Computed values

According to HSE06, Zn₃Si₂S₃ (R3m) has a computed smallest direct gap of 1.14 eV.